Relaxed structures from a DFT study of these cases, among others:
- the reaction Hf(C2H5)3* + F* + C2H6(g) → Hf(C2H5)4* + HF(g) at the added Hf atom (originally bonded to 6 F) on HfF4(100) with one added HfF4 unit
- the reaction Hf(C2H5)4* → Hf(C2H5)4(g) at the added Hf atom (originally bonded to 6 F) on HfF4(100) with one added HfF4 unit
- the reaction Hf* + 4 F* → HfF4(g) at the added Hf atom (originally bonded to 6 F) on HfF4(100) with one added HfF4 unit
- the reaction Hf* + 4 F* + 4 C2H6(g) → Hf(C2H5)4(g) + 4 HF(g) at the added Hf atom (originally bonded to 6 F) on HfF4(100) with one added HfF4 unit
- the etch reaction HfF4(s) + 4 C2H6(g) → Hf(C2H5)4(g) + 4 HF(g) of bulk HfF4 (C2/c)
- the reaction Hf(C2H5)3* + F* + Zn(C2H5)2(g) → Hf(C2H5)4* + ZnF(C2H5)(g) at the added Hf atom (originally bonded to 6 F) on HfF4(100) with one added HfF4 unit
- the reaction Hf* + 4 F* + 4 Zn(C2H5)2(g) → Hf(C2H5)4(g) + 4 ZnF(C2H5)(g) at the added Hf atom (originally bonded to 6 F) on HfF4(100) with one added HfF4 unit
- the added Hf atom (originally bonded to 6 F) carrying 3 C2H5 (the surface has 3 F fewer) on HfF4(100) with one added HfF4 unit

They can include metastable forms and reference structures, such as a clean host or a free molecule. Learned potentials proposed many of the starting structures, and made any amorphous part.

A slab (C8F128H20Hf33), relaxed in r2SCAN+rVV10 with the first 54 atoms held:
189
Lattice="12.5099 0 0 -3.1301 12.1119 0 0 0 35" pbc="T T F"
F 6.862 3.337 6
F -0.847 4.198 6.009
F -0.958 9.393 6
F 3.844 10.254 6.009
F 12.185 1.041 6.611
F 3.534 3.062 6.595
F 4.365 7.097 6.611
F 8.224 9.118 6.595
F 9.27 5.714 6.898
F 1.45 11.769 6.898
F 7.005 0.626 7.086
F -0.815 6.682 7.086
F 9.272 3.13 7.294
F 1.452 9.186 7.294
Hf 7.364 2.529 7.61
Hf 10.753 4.718 7.566
Hf -0.456 8.585 7.61
Hf 2.933 10.774 7.566
F 1.586 2.205 8.095
F 6.276 8.261 8.095
F 4.196 5.037 8.199
F 8.885 11.093 8.199
F 5.468 2.561 8.308
F 10.158 8.617 8.308
F 11.482 2.902 8.389
F 3.661 8.958 8.389
Hf -0.117 1.059 8.47
Hf 3.429 3.119 8.461
Hf 4.573 7.115 8.47
Hf 8.118 9.175 8.461
F 7.421 4.031 8.985
F -0.319 5.206 9.028
F -0.399 10.087 8.985
F 4.371 11.262 9.028
F 1.973 4.347 9.243
F 6.662 10.404 9.243
F 10.512 0.708 9.254
F 3.602 1.217 9.28
F 8.157 1.512 9.276
F 6.129 6.044 9.302
F 2.691 6.764 9.254
F 8.292 7.274 9.28
F 0.337 7.568 9.277
F -1.691 12.1 9.302
F 9.638 5.04 9.384
F 1.818 11.096 9.384
F 0.243 1.979 10.409
F 4.248 3.604 10.396
Hf 7.881 5.522 10.368
Hf 1.084 5.927 10.354
F 4.932 8.034 10.409
F 8.938 9.661 10.396
Hf 0.06 11.578 10.368
Hf 5.774 11.983 10.354
F 7.15 0.309 11.402
F 6.284 4.601 11.41
F 2.778 5.401 11.416
F -0.661 6.37 11.416
F -1.532 10.656 11.415
F 7.469 11.455 11.414
F 4.663 0.389 11.503
F 2.29 0.923 11.523
F 9.439 1.509 11.518
F 8.657 3.912 11.458
F 0.611 4.204 11.457
F 9.353 6.454 11.501
F 6.977 6.979 11.519
F 1.615 7.567 11.522
F 0.847 9.97 11.465
F 5.3 10.259 11.452
F 0.003 0.39 12.342
Hf 0.916 2.269 12.336
Hf 4.385 4.428 12.309
F 4.69 6.448 12.347
Hf 5.605 8.329 12.334
Hf 9.076 10.484 12.312
F 2.782 3.084 12.368
F 7.477 9.139 12.368
F 5.165 2.572 12.734
F 11.427 2.575 12.703
F 3.604 8.63 12.715
F 9.863 8.631 12.736
Hf 5.963 0.711 13.104
F 7.55 2.072 13.084
Hf 9.432 2.871 13.12
F 10.331 4.757 13.051
Hf 10.649 6.769 13.115
F -0.262 8.117 13.122
Hf 1.612 8.925 13.133
F 2.519 10.81 13.088
F 0.901 3.608 13.942
F 5.704 4.763 13.914
F -0.223 5.766 13.939
F 5.588 9.669 13.933
F -2.127 10.825 13.931
F 4.493 11.842 13.907
F 4.018 0.535 13.993
F 9.735 1.002 14.034
F 1.594 1.212 14.047
F 8.091 4.177 14.023
F 3.183 4.906 13.979
F 8.703 6.573 13.983
F 1.923 7.026 14.019
F 6.298 7.278 14.031
F 0.269 10.258 13.997
F 7.863 10.976 13.967
F 6.088 1.429 15.032
F 10.215 3.228 15.023
F -1.76 7.485 15.046
Hf 1.429 5.268 15.069
Hf 7.154 5.687 15.084
F 2.345 9.242 15.058
Hf 6.119 11.328 15.072
Hf -0.657 11.74 15.094
F 2.353 3.667 16.048
F 7.003 9.741 16.049
F 5.379 6.024 16.148
F 0.49 6.843 16.127
F 4.495 10.488 16.132
F 8.306 0.753 16.159
F 6.724 3.916 16.171
F -0.133 4.42 16.181
F 8.885 5.207 16.203
F -1.045 9.942 16.155
F 1.107 11.276 16.185
F -2.405 12.013 16.224
F 10.607 0.05 16.419
F 2.816 1.167 16.422
F 7.519 7.235 16.404
F 2.755 6.063 16.467
Hf 6.879 2.015 16.958
F 4.855 2.408 17.048
Hf 10.466 4.107 16.962
Hf -0.936 8.055 16.985
Hf 2.641 10.172 16.996
F 11.505 2.27 17.089
F 3.7 8.336 17.141
F 9.574 8.502 17.14
F 8.8 2.886 17.211
F 10.873 6.109 17.297
F 0.983 8.952 17.276
F 6.198 0.085 17.384
Hf 12.021 0.464 17.843
Hf 4.2 6.503 17.837
Hf 2.93 2.724 17.852
Hf 7.562 8.732 17.872
F 4.175 4.505 18.133
F 8.598 10.584 18.084
F 1.206 1.489 18.296
F 5.978 7.251 18.373
F 1.704 4.008 18.545
F 6.128 9.83 18.491
H -0.374 11.569 18.486
F 6.833 2.336 18.801
F 10.559 4.008 18.828
F -0.906 8.069 18.858
F 2.757 10.086 18.865
F 11.001 0.807 19.375
F 3.672 1.971 19.452
F 3.297 6.778 19.45
F 8.301 8.102 19.482
H 0.151 10.199 19.467
C -0.363 11.166 19.504
H -2.291 10.062 19.701
H -2.429 11.83 19.933
C -1.773 10.949 20.067
H 6.176 0.517 20.23
Hf 3.68 0.13 21.246
H 5.644 2.856 21.155
H -1.764 10.838 21.162
C 5.799 0.679 21.251
H 1.591 1.922 21.277
H 0.235 8.844 21.422
H 1.902 9.394 21.465
C 6.155 2.087 21.739
H 7.227 2.3 21.672
H 3.177 12.033 21.867
C 2.322 1.66 22.06
C 1.001 9.267 22.076
H 2.93 2.57 22.19
C 0.535 10.592 22.703
H 5.864 2.23 22.783
H 1.237 8.502 22.824
H 0.941 0.448 23.244
H -0.418 10.456 23.229
C 1.592 1.318 23.363
H 1.253 10.903 23.48
H 0.962 2.139 23.722
H 2.292 1.077 24.167

A slab (C8F128H20Hf33), relaxed in r2SCAN+rVV10 with the first 54 atoms held:
189
Lattice="12.5099 0 0 -3.1301 12.1119 0 0 0 35" pbc="T T F"
F 6.862 3.337 6
F -0.847 4.198 6.009
F -0.958 9.393 6
F 3.844 10.254 6.009
F 12.185 1.041 6.611
F 3.534 3.062 6.595
F 4.365 7.097 6.611
F 8.224 9.118 6.595
F 9.27 5.714 6.898
F 1.45 11.769 6.898
F 7.005 0.626 7.086
F -0.815 6.682 7.086
F 9.272 3.13 7.294
F 1.452 9.186 7.294
Hf 7.364 2.529 7.61
Hf 10.753 4.718 7.566
Hf -0.456 8.585 7.61
Hf 2.933 10.774 7.566
F 1.586 2.205 8.095
F 6.276 8.261 8.095
F 4.196 5.037 8.199
F 8.885 11.093 8.199
F 5.468 2.561 8.308
F 10.158 8.617 8.308
F 11.482 2.902 8.389
F 3.661 8.958 8.389
Hf -0.117 1.059 8.47
Hf 3.429 3.119 8.461
Hf 4.573 7.115 8.47
Hf 8.118 9.175 8.461
F 7.421 4.031 8.985
F -0.319 5.206 9.028
F -0.399 10.087 8.985
F 4.371 11.262 9.028
F 1.973 4.347 9.243
F 6.662 10.404 9.243
F 10.512 0.708 9.254
F 3.602 1.217 9.28
F 8.157 1.512 9.276
F 6.129 6.044 9.302
F 2.691 6.764 9.254
F 8.292 7.274 9.28
F 0.337 7.568 9.277
F -1.691 12.1 9.302
F 9.638 5.04 9.384
F 1.818 11.096 9.384
F 0.243 1.979 10.409
F 4.248 3.604 10.396
Hf 7.881 5.522 10.368
Hf 1.084 5.927 10.354
F 4.932 8.034 10.409
F 8.938 9.661 10.396
Hf 0.06 11.578 10.368
Hf 5.774 11.983 10.354
F 7.158 0.302 11.425
F 6.284 4.597 11.411
F 2.782 5.402 11.41
F -0.664 6.371 11.412
F 5.302 10.257 11.446
F -1.531 10.657 11.418
F 7.472 11.458 11.412
F 4.661 0.383 11.518
F 2.289 0.925 11.523
F 9.439 1.511 11.514
F 8.653 3.913 11.46
F 0.612 4.204 11.456
F 9.354 6.462 11.493
F 6.977 6.974 11.52
F 1.611 7.567 11.521
F 0.844 9.965 11.458
F 0.004 0.392 12.348
Hf 0.915 2.269 12.334
Hf 4.389 4.427 12.307
F 4.696 6.445 12.348
Hf 5.606 8.328 12.336
Hf 9.074 10.485 12.312
F 2.783 3.085 12.372
F 7.475 9.136 12.354
F 5.165 2.57 12.74
F 11.426 2.574 12.704
F 3.599 8.624 12.709
F 9.858 8.633 12.746
F 10.325 4.757 13.043
Hf 5.965 0.713 13.13
F 7.55 2.065 13.092
Hf 9.429 2.865 13.12
Hf 10.642 6.767 13.104
F -0.268 8.123 13.119
Hf 1.608 8.934 13.121
F 2.525 10.808 13.076
F 0.896 3.613 13.935
F 5.696 4.757 13.926
F -0.225 5.765 13.926
F 5.579 9.678 13.918
F -2.13 10.834 13.937
F 4.037 0.534 14.019
F 9.731 0.986 14.03
F 8.075 4.17 14.022
F 3.176 4.931 13.956
F 8.704 6.566 13.98
F 1.913 7.04 14.016
F 6.31 7.275 14.033
F 0.271 10.267 13.999
F 7.865 10.954 13.96
F 4.462 11.852 13.981
F 1.602 1.218 14.053
F 10.188 3.235 15.011
Hf 1.425 5.28 15.045
F -1.756 7.468 15.041
F 2.355 9.251 15.05
F 6.09 1.473 15.071
Hf 7.159 5.678 15.093
Hf 6.142 11.312 15.095
Hf -0.666 11.747 15.106
F 2.401 3.661 15.968
F 6.984 9.656 16.022
F 5.375 6.039 16.131
F 0.497 6.831 16.121
F -1.047 9.923 16.146
F 8.353 0.769 16.195
F 6.705 3.906 16.216
F -0.109 4.403 16.183
F 8.909 5.194 16.188
F 4.523 10.468 16.157
F 1.088 11.256 16.216
F -2.364 12.005 16.282
F 2.882 1.174 16.416
F 2.769 6.049 16.447
F 7.531 7.195 16.434
F 7.514 12.027 16.408
Hf 6.919 1.995 16.998
F 11.359 2.228 17.009
Hf 10.483 4.08 16.964
Hf -0.942 8.04 16.965
Hf 2.647 10.159 16.972
F 3.685 8.328 17.149
F 9.574 8.48 17.1
F 4.88 2.325 17.23
F 8.774 2.935 17.278
F 10.901 6.104 17.324
F 0.974 8.936 17.261
F 6.22 0.05 17.356
Hf 2.931 2.829 17.774
Hf 4.212 6.5 17.824
Hf 12.04 0.473 17.92
F 1.078 1.928 17.903
Hf 7.585 8.743 17.866
F 4.315 4.5 18.097
F 8.637 10.542 18.129
F 5.967 7.262 18.368
F 1.883 4.285 18.464
F 6.147 9.828 18.503
H -0.515 11.727 18.452
F 10.662 4.003 18.833
F -0.942 8.191 18.845
F 2.682 10.07 18.848
F 6.894 2.154 18.872
F 10.677 0.848 19.167
H -1.151 10.355 19.381
C -0.939 11.423 19.412
F 3.215 1.959 19.524
F 3.356 6.73 19.477
F 8.305 8.043 19.464
C 0.905 0.054 19.763
H 0.934 1.146 19.891
H -0.065 11.489 20.112
H 5.539 0.449 20.231
H 0.597 3.491 20.357
H -2.834 11.692 20.535
H 2.259 11.035 21.091
C 2.387 12.109 21.224
C 0.522 3.352 21.438
Hf 2.334 0.951 21.563
H -0.229 2.573 21.621
H 6.507 0.154 21.662
H 2.639 3.763 21.779
H 0.095 4.279 21.832
C 4.397 0.576 22.078
C 1.888 3.021 22.068
H 4.597 1.647 22.302
H 11.689 0.078 22.556
H -1.722 10.963 23
H 4.358 0.088 23.064
H 1.817 3.058 23.166
C -1.852 12.044 23.182
C 12.31 0.25 23.44
H -0.335 1.296 23.723
H 1.863 0.125 24.095
H 8.757 11.754 24.245

A slab (C8F128H20Hf33), relaxed in r2SCAN+rVV10 with the first 54 atoms held:
189
Lattice="12.5099 0 0 -3.1301 12.1119 0 0 0 35" pbc="T T F"
F 6.862 3.337 6
F -0.847 4.198 6.009
F -0.958 9.393 6
F 3.844 10.254 6.009
F 12.185 1.041 6.611
F 3.534 3.062 6.595
F 4.365 7.097 6.611
F 8.224 9.118 6.595
F 9.27 5.714 6.898
F 1.45 11.769 6.898
F 7.005 0.626 7.086
F -0.815 6.682 7.086
F 9.272 3.13 7.294
F 1.452 9.186 7.294
Hf 7.364 2.529 7.61
Hf 10.753 4.718 7.566
Hf -0.456 8.585 7.61
Hf 2.933 10.774 7.566
F 1.586 2.205 8.095
F 6.276 8.261 8.095
F 4.196 5.037 8.199
F 8.885 11.093 8.199
F 5.468 2.561 8.308
F 10.158 8.617 8.308
F 11.482 2.902 8.389
F 3.661 8.958 8.389
Hf -0.117 1.059 8.47
Hf 3.429 3.119 8.461
Hf 4.573 7.115 8.47
Hf 8.118 9.175 8.461
F 7.421 4.031 8.985
F -0.319 5.206 9.028
F -0.399 10.087 8.985
F 4.371 11.262 9.028
F 1.973 4.347 9.243
F 6.662 10.404 9.243
F 10.512 0.708 9.254
F 3.602 1.217 9.28
F 8.157 1.512 9.276
F 6.129 6.044 9.302
F 2.691 6.764 9.254
F 8.292 7.274 9.28
F 0.337 7.568 9.277
F -1.691 12.1 9.302
F 9.638 5.04 9.384
F 1.818 11.096 9.384
F 0.243 1.979 10.409
F 4.248 3.604 10.396
Hf 7.881 5.522 10.368
Hf 1.084 5.927 10.354
F 4.932 8.034 10.409
F 8.938 9.661 10.396
Hf 0.06 11.578 10.368
Hf 5.774 11.983 10.354
F 7.151 0.319 11.41
F 8.656 3.901 11.439
F 6.283 4.601 11.414
F 2.772 5.4 11.428
F -0.654 6.37 11.431
F 0.861 9.963 11.437
F -1.531 10.653 11.421
F 7.47 11.459 11.423
F 4.659 0.382 11.52
F 2.283 0.916 11.521
F 9.439 1.507 11.52
F 0.605 4.202 11.454
F 9.35 6.453 11.508
F 6.971 6.976 11.508
F 1.621 7.572 11.503
F 5.297 10.263 11.454
Hf 0.914 2.27 12.336
F 2.779 3.079 12.346
Hf 4.384 4.426 12.31
Hf 5.605 8.327 12.332
F 7.476 9.135 12.342
Hf 9.075 10.48 12.313
F 0.002 0.388 12.363
F 4.682 6.447 12.358
F 5.168 2.573 12.736
F 11.427 2.566 12.718
F 3.605 8.633 12.721
F 9.867 8.63 12.734
F 10.35 4.751 13.017
Hf 5.966 0.717 13.123
F 7.55 2.081 13.105
Hf 9.43 2.878 13.109
Hf 10.648 6.769 13.125
F -0.256 8.111 13.128
Hf 1.608 8.928 13.111
F 2.53 10.815 13.098
F 0.894 3.626 13.935
F 5.689 4.762 13.92
F 5.601 9.663 13.937
F 0.229 10.305 13.89
F -2.153 10.82 13.947
F 4.509 11.867 13.908
F 4.04 0.564 14.012
F 9.748 0.999 14.039
F 1.631 1.228 14.04
F 8.079 4.222 13.957
F 3.187 4.835 14.002
F -0.264 5.781 14.011
F 8.751 6.574 14.012
F 1.92 6.984 13.969
F 6.344 7.271 13.993
F 7.853 10.91 13.992
F 10.142 3.259 15.018
F 2.228 9.221 15.033
F 6.102 1.443 15.072
Hf 1.443 5.274 15.071
Hf 7.151 5.676 15.08
F -1.741 7.558 15.064
Hf 6.12 11.328 15.072
Hf -0.647 11.728 15.072
F 2.194 3.627 16.134
F 6.737 3.877 16.134
F 5.431 6.107 16.119
F -1.008 9.944 16.143
F 4.425 10.528 16.054
F 1.106 11.224 16.129
F 8.359 0.753 16.224
F -0.157 4.457 16.21
F 8.853 5.196 16.221
F 0.559 6.858 16.17
F 6.819 9.725 16.206
F -2.371 12.097 16.185
F 7.61 7.302 16.314
F 7.561 12.079 16.348
F 2.851 5.983 16.385
F 2.929 1.117 16.458
F 3.593 8.279 16.912
Hf 6.913 2.002 16.999
F 11.37 2.255 17.007
Hf 10.452 4.109 16.971
Hf -0.884 8.065 16.971
Hf 2.656 10.126 17.009
F 4.875 2.568 17.166
F 9.607 8.684 17.152
F 6.132 0.101 17.341
F 8.772 2.92 17.313
F 10.843 6.166 17.261
F 0.993 8.952 17.371
Hf 2.962 2.64 17.811
Hf 7.689 8.649 17.834
Hf 12.03 0.468 17.865
Hf 4.254 6.524 17.874
F 1.046 2.02 18.099
F 5.755 8.111 18.154
F 3.308 4.54 18.331
F 8.02 10.602 18.293
F 5.68 5.543 18.661
F 10.696 4.067 18.826
F -0.935 8.107 18.848
F 3.347 10.036 18.752
H 0.452 11.406 18.838
F -2.17 11.652 18.805
F 6.839 2.126 18.864
F 8.142 7.288 19.04
F 10.971 0.966 19.33
F 3.208 7.066 19.339
F 3.402 1.903 19.475
H 9.655 9.321 19.647
H 0.893 9.875 19.633
C 0.604 10.914 19.813
H 5.577 0.001 20.083
H 0.831 1.548 20.678
C 9.565 9.559 20.72
C 1.655 11.641 20.669
H 8.597 10.063 20.869
Hf -1.28 11.037 21.022
H 4.352 0.333 21.278
H 8.865 7.561 21.329
H -1.902 7.759 21.35
H 2.132 10.945 21.359
C 1.133 0.951 21.548
C 9.665 8.274 21.545
H 2.919 2.143 21.925
H 0.186 0.724 22.07
C 2.03 1.801 22.458
H 9.63 8.485 22.614
H 1.517 2.691 22.835
H -0.341 9.332 22.932
C -0.593 10.401 23.009
H 2.377 1.242 23.33
H 0.349 10.902 23.271
H -2.602 10.19 23.875
C -1.625 10.614 24.127
H -1.788 11.677 24.322
H -1.321 10.159 25.074

A slab (C8F128H20Hf33), relaxed in r2SCAN+rVV10 with the first 54 atoms held:
189
Lattice="12.5099 0 0 -3.1301 12.1119 0 0 0 35" pbc="T T F"
F 6.862 3.337 6
F -0.847 4.198 6.009
F -0.958 9.393 6
F 3.844 10.254 6.009
F 12.185 1.041 6.611
F 3.534 3.062 6.595
F 4.365 7.097 6.611
F 8.224 9.118 6.595
F 9.27 5.714 6.898
F 1.45 11.769 6.898
F 7.005 0.626 7.086
F -0.815 6.682 7.086
F 9.272 3.13 7.294
F 1.452 9.186 7.294
Hf 7.364 2.529 7.61
Hf 10.753 4.718 7.566
Hf -0.456 8.585 7.61
Hf 2.933 10.774 7.566
F 1.586 2.205 8.095
F 6.276 8.261 8.095
F 4.196 5.037 8.199
F 8.885 11.093 8.199
F 5.468 2.561 8.308
F 10.158 8.617 8.308
F 11.482 2.902 8.389
F 3.661 8.958 8.389
Hf -0.117 1.059 8.47
Hf 3.429 3.119 8.461
Hf 4.573 7.115 8.47
Hf 8.118 9.175 8.461
F 7.421 4.031 8.985
F -0.319 5.206 9.028
F -0.399 10.087 8.985
F 4.371 11.262 9.028
F 1.973 4.347 9.243
F 6.662 10.404 9.243
F 10.512 0.708 9.254
F 3.602 1.217 9.28
F 8.157 1.512 9.276
F 6.129 6.044 9.302
F 2.691 6.764 9.254
F 8.292 7.274 9.28
F 0.337 7.568 9.277
F -1.691 12.1 9.302
F 9.638 5.04 9.384
F 1.818 11.096 9.384
F 0.243 1.979 10.409
F 4.248 3.604 10.396
Hf 7.881 5.522 10.368
Hf 1.084 5.927 10.354
F 4.932 8.034 10.409
F 8.938 9.661 10.396
Hf 0.06 11.578 10.368
Hf 5.774 11.983 10.354
F 7.152 0.302 11.41
F 6.284 4.598 11.411
F 2.778 5.401 11.418
F -0.663 6.376 11.413
F -1.529 10.655 11.418
F 7.472 11.456 11.41
F 4.659 0.384 11.515
F 2.289 0.924 11.522
F 9.441 1.51 11.515
F 8.657 3.915 11.459
F 0.609 4.204 11.454
F 9.353 6.459 11.497
F 6.975 6.973 11.52
F 1.613 7.567 11.521
F 0.848 9.966 11.457
F 5.303 10.258 11.45
F 0.004 0.391 12.345
Hf 0.915 2.27 12.336
Hf 4.387 4.427 12.31
F 4.691 6.445 12.35
Hf 5.606 8.326 12.335
Hf 9.076 10.484 12.31
F 2.782 3.085 12.368
F 7.477 9.134 12.357
F 5.163 2.57 12.738
F 11.425 2.575 12.704
F 3.602 8.629 12.71
F 9.863 8.633 12.744
F 10.33 4.759 13.049
Hf 5.966 0.714 13.117
F 7.55 2.072 13.072
Hf 9.431 2.87 13.119
Hf 10.645 6.768 13.112
F -0.264 8.123 13.129
Hf 1.609 8.931 13.123
F 2.525 10.81 13.084
F 0.897 3.613 13.937
F 5.703 4.757 13.921
F -0.214 5.77 13.919
F 5.587 9.671 13.925
F -2.136 10.83 13.939
F 4.486 11.848 13.936
F 4.038 0.54 14.021
F 9.731 0.999 14.032
F 1.601 1.214 14.048
F 8.084 4.172 14.026
F 3.185 4.905 13.981
F 8.698 6.569 13.978
F 1.932 7.03 14.011
F 6.299 7.273 14.034
F 0.266 10.275 13.982
F 7.859 10.964 13.952
F 6.118 1.456 15.045
F 10.195 3.238 15.016
F -1.758 7.455 15.049
F 2.334 9.245 15.05
Hf 1.427 5.282 15.055
Hf 7.157 5.68 15.091
Hf 6.132 11.318 15.075
Hf -0.663 11.742 15.101
F 2.33 3.651 16.024
F 7 9.71 16.04
F 5.374 6.017 16.143
F 0.498 6.859 16.119
F -1.045 9.925 16.143
F 4.511 10.47 16.127
F 8.351 0.747 16.194
F 6.74 3.915 16.208
F -0.132 4.448 16.174
F 8.918 5.217 16.196
F 1.08 11.254 16.212
F -2.385 12.01 16.265
F 2.842 1.17 16.418
F 7.51 7.212 16.421
F 7.545 12.102 16.365
F 2.748 6.034 16.476
Hf 6.911 1.995 16.983
F 11.479 2.26 16.977
Hf 10.482 4.097 16.962
Hf -0.944 8.056 16.988
Hf 2.652 10.156 16.976
F 4.886 2.389 17.105
F 3.701 8.307 17.089
F 9.559 8.483 17.078
F 8.797 2.913 17.25
F 6.198 0.06 17.337
F 0.987 8.951 17.304
F 10.903 6.118 17.368
Hf 2.935 2.758 17.808
Hf 4.208 6.501 17.833
Hf 11.988 0.48 17.867
Hf 7.586 8.737 17.868
F 1.111 1.68 18.147
F 4.217 4.496 18.1
F 8.666 10.568 18.1
F 5.966 7.283 18.374
F 6.186 9.862 18.51
F 1.795 4.082 18.584
F 10.654 3.965 18.823
F -0.984 8.296 18.849
F 2.856 10.049 18.833
F 6.87 2.161 18.851
F 10.556 0.881 19.021
F 3.499 1.729 19.35
H -1.734 11.811 19.308
F 3.288 6.77 19.44
F 8.325 8.066 19.463
H 0.481 11.042 19.995
H 9.082 11.891 20.021
C -2.336 11.898 20.231
H 5.411 3.582 20.282
H 5.624 0.294 20.606
H 0.853 1.907 20.663
H -2.198 10.924 20.708
H 2.942 4.097 20.923
H 1.491 10.004 20.98
C 0.922 10.936 20.994
C 1.196 0.958 21.106
H 5.222 5.126 21.123
C 5.098 4.04 21.224
C 4.893 0.049 21.382
C 3.668 3.646 21.617
H 0.086 10.767 21.691
Hf 3.279 1.476 21.78
H 5.826 3.715 21.972
H 0.645 0.878 22.055
H 2.32 11.955 22.305
H 3.422 4.078 22.598
C 3.058 1.229 23.955
H -1.19 11.458 24.008
H 0.545 11.259 24.206
H 2.235 1.878 24.291
H 3.96 1.651 24.425
C -0.299 11.908 24.456
H -0.431 11.852 25.541
